GGA-PBEsol predicts that the lead tin titanium oxide Pb2SnTiO6 [P4/mmm, no. 123] (12 GPa) has a unit-cell parameter a of 3.929 Å, a length of lattice vector c of 7.816 Å, a density ρ of 9.314 g cm⁻³, a mean nearest-neighbour distance of 2.092 Å, a minimum distance from Sn to its nearest neighbors of 1.965 Å and a distance from tin to the furthest atom in its first coordination sphere of 2.023 Å. In the lab, unstrained CaH2O2 (hexagonal, P-3m1) shows a density of 2.2 g/cm³ (approximate). In the lab, unstrained CaH2O2 (portlandite (CdI2 type), P-3m1) shows a = 3.593, c = 4.909 Å (299 K, X-ray diffraction). PBE+D3(BJ) predicts that CaH2O2 [P-3m1, no. 164] (under biaxial strain of +0.75% in the (0001) plane) has a unit-cell parameter a of 3.615 Å, a length of lattice vector c of 4.737 Å, a density ρ of 2.295 g cm⁻³, a mean nearest-neighbour distance of 1.254 Å, a minimum distance from O to its nearest neighbors of 0.973 Å and a distance from oxygen to the furthest atom in its first coordination sphere of 0.973 Å. GGA-PBE gives the W-Mo compound W3Mo4 [Fmmm, no. 69] (under biaxial strain of -0.8% in the (001) plane) a unit-cell parameter a of 3.148 Å, a lattice parameter b of 4.453 Å, a length of lattice vector c of 31.62 Å, a density ρ of 14.02 g cm⁻³, a mean nearest-neighbour distance of 2.727 Å and a minimum distance from W to its nearest neighbors of 2.727 Å. Measurements on unstrained BaTiO3 (P4mm) find a density of 6.04 g/cm³. Measurements on unstrained BaTiO3 (tetragonal perovskite type, P4mm) find a = 3.989, c = 4.029 Å. GGA-PBE gives tetragonal perovskite BTO (-0.8% [001] uniaxial strain) a unit-cell parameter a of 4.003 Å, a length of lattice vector c of 4.194 Å, a density ρ of 5.762 g cm⁻³, a mean nearest-neighbour distance of 2.096 Å, a minimum distance from Ba to its nearest neighbors of 2.819 Å and a distance from barium to the furthest atom in its first coordination sphere of 2.981 Å. In the lab, CrTe (P63/mmc) shows a = 3.96, c = 6.17 Å (NiAs type (B8), X-ray powder diffraction). GGA-PBE predicts that NiAs-type chromium monotelluride has a unit-cell parameter a of 4.117 Å, a length of lattice vector c of 6.262 Å, a density ρ of 6.490 g cm⁻³, a mean nearest-neighbour distance of 2.846 Å, a minimum distance from Te to its nearest neighbors of 2.846 Å and a distance from tellurium to the furthest atom in its first coordination sphere of 2.846 Å. r²SCAN predicts that the indium aluminum nitride In3AlN4 [Pm, no. 6] (under biaxial strain of +0.75% in the (100) plane) has a unit-cell parameter a of 5.527 Å, a lattice parameter b of 3.445 Å, a length of lattice vector c of 6.016 Å, a density ρ of 6.196 g cm⁻³, a mean nearest-neighbour distance of 2.027 Å and a minimum distance from N to its nearest neighbors of 1.886 Å. GGA-PBEsol gives the Ga-Al-Bi compound GaAlBi2 [P3m1, no. 156] a unit-cell parameter a of 4.472 Å, a length of lattice vector c of 7.357 Å, a density ρ of 6.707 g cm⁻³, a mean nearest-neighbour distance of 2.742 Å, a minimum distance from Bi to its nearest neighbors of 2.742 Å and a distance from bismuth to the furthest atom in its first coordination sphere of 2.766 Å. In the lab, Nb (Im-3m) shows a = 3.3 Å (293 K, X-ray diffraction) and a density of 8.5 g/cm³ (bcc). GGA-PBEsol gives niobium metal a unit-cell parameter a of 3.267 Å, a density ρ of 8.850 g cm⁻³ and a mean nearest-neighbour distance of 2.829 Å. GGA-PBE predicts that Sc4InAl3N8 [C2/m] (+1% uniaxial strain along [100]) has a unit-cell parameter a of 13.82 Å, a lattice parameter b of 3.070 Å, a length of lattice vector c of 10.31 Å, a density ρ of 4.755 g cm⁻³, a mean nearest-neighbour distance of 2.130 Å and a minimum distance from Al to its nearest neighbors of 2.053 Å. GGA-PBE gives In2GaP2As [Cm] a unit-cell parameter a of 15.48 Å, a lattice parameter b of 4.144 Å, a length of lattice vector c of 9.927 Å, a density ρ of 4.730 g cm⁻³, a mean nearest-neighbour distance of 2.499 Å and a conventional unit-cell parameter β of 105.9 deg. When Cs2S (Pnma) is measured, the density is 4.19 g/cm³ (direct density measurement). GGA-PBE predicts that caesium sulfide [P6_3/mmc, no. 194] has a unit-cell parameter a of 5.851 Å, a length of lattice vector c of 8.096 Å, a density ρ of 4.122 g cm⁻³ and a mean nearest-neighbour distance of 3.564 Å. rVV10 predicts that Al2NCl [P3m1, no. 156] has a unit-cell parameter a of 3.167 Å, a length of lattice vector c of 34.45 Å, a density ρ of 2.296 g cm⁻³, a mean nearest-neighbour distance of 2.178 Å, a minimum distance from Cl to its nearest neighbors of 2.523 Å and a distance from chlorine to the furthest atom in its first coordination sphere of 2.534 Å. GGA-PBEsol gives the vanadium platinum sulfide VPtS4 [P2/m, no. 10] (6 GPa) a unit-cell parameter a of 4.850 Å, a lattice parameter b of 3.337 Å, a length of lattice vector c of 5.883 Å, a density ρ of 6.527 g cm⁻³, a mean nearest-neighbour distance of 2.339 Å and a mean bond length between the S site and its 3 nearest neighbours of 2.354 Å. GGA-PBE predicts that Sr2BiNbO6 [P4/mmm] has a unit-cell parameter a of 4.280 Å, a length of lattice vector c of 8.512 Å, a density ρ of 6.104 g cm⁻³ and a mean nearest-neighbour distance of 2.247 Å. Experiment gives unstrained Bi (R-3m) a density of 9.747 g/cm³ (at STP). Experiment gives unstrained Bi (trigonal, R-3m) a = 4.546, c = 11.862 Å. GGA-PBEsol gives rhombohedral bismuth (+3% [1-100] uniaxial strain) (remark: doubtful: the cells may differ in a second way, such as a distortion that only some of them made, so their differences needn't come from the stated change) a unit-cell parameter a of 4.627 Å, a length of lattice vector c of 11.22 Å, a density ρ of 10.16 g cm⁻³, a mean nearest-neighbour distance of 3.071 Å, a minimum distance from Bi to its nearest neighbors of 3.071 Å and a distance from bismuth to the furthest atom in its first coordination sphere of 3.452 Å. GGA-PBEsol predicts that GaB4P5 [Cm, no. 8] (under biaxial strain of +2.4% in the (001) plane) has a unit-cell parameter a of 11.26 Å, a lattice parameter b of 3.381 Å, a length of lattice vector c of 8.173 Å, a density ρ of 3.301 g cm⁻³, a mean nearest-neighbour distance of 2.013 Å and a minimum distance from P to its nearest neighbors of 1.966 Å. GGA-PBEsol gives AlGa2PAs2 [C2, no. 5] (under biaxial strain of +0.75% in the (001) plane) a unit-cell parameter a of 5.637 Å, a lattice parameter b of 16.89 Å, a length of lattice vector c of 5.553 Å, a density ρ of 4.361 g cm⁻³, a mean nearest-neighbour distance of 2.402 Å and a minimum distance from As to its nearest neighbors of 2.448 Å. GGA-PBE predicts that the zirconium tin selenide ZrSnSe4 [Imma, no. 74] (under biaxial strain of -1% in the (100) plane) has a unit-cell parameter a of 7.662 Å, a lattice parameter b of 7.721 Å, a length of lattice vector c of 11.10 Å, a density ρ of 5.319 g cm⁻³, a mean nearest-neighbour distance of 2.717 Å and a minimum distance from Se to its nearest neighbors of 2.702 Å. GGA-PBEsol gives the Ta-W-Mo compound TaW2Mo [P2/m, no. 10] (-1% [010] uniaxial strain) a unit-cell parameter a of 2.766 Å, a lattice parameter b of 4.442 Å, a length of lattice vector c of 5.261 Å, a density ρ of 16.82 g cm⁻³, a mean nearest-neighbour distance of 2.727 Å and a minimum distance from Mo to its nearest neighbors of 2.722 Å. Experiment gives InGaZnO4 (R-3m) a density of 6.1 g/cm³ (single crystal, epitaxial film, X-ray reflectivity). GGA-PBEsol gives IGZO [R3m, no. 160] (-3% [0001] uniaxial strain) a unit-cell parameter a of 3.352 Å, a length of lattice vector c of 25.03 Å, a density ρ of 6.420 g cm⁻³, a mean nearest-neighbour distance of 1.971 Å, a minimum distance from O to its nearest neighbors of 1.915 Å and a distance from oxygen to the furthest atom in its first coordination sphere of 2.196 Å. rev-vdW-DF2 gives ScGe2SbTe5 [P3m1, no. 156] (under biaxial strain of -2% in the (0001) plane) a unit-cell parameter a of 4.130 Å, a length of lattice vector c of 17.34 Å, a density ρ of 6.161 g cm⁻³, a mean nearest-neighbour distance of 2.911 Å, a minimum distance from Sb to its nearest neighbors of 2.956 Å and a distance from antimony to the furthest atom in its first coordination sphere of 3.254 Å. PBE+U predicts that Fe2Tc2O7 [I41/amd] has a unit-cell parameter a of 7.116 Å and a length of lattice vector c of 10.06 Å. GGA-PBE gives Ca3Mn2FeGe6 [Immm] a unit-cell parameter a of 5.528 Å, a lattice parameter b of 8.280 Å and a length of lattice vector c of 19.10 Å. When Cu2CdSnS4 (I-42m) is measured, a = 5.586, c = 10.83 Å (298 K) and the density is 4.75 g/cm³ (tetragonal). r²SCAN predicts that stannite CCdTS [I-42m, no. 121] has a unit-cell parameter a of 5.585 Å, a length of lattice vector c of 10.88 Å, a density ρ of 4.761 g cm⁻³, a mean nearest-neighbour distance of 2.357 Å, a minimum distance from Sn to its nearest neighbors of 2.437 Å and a distance from tin to the furthest atom in its first coordination sphere of 2.437 Å.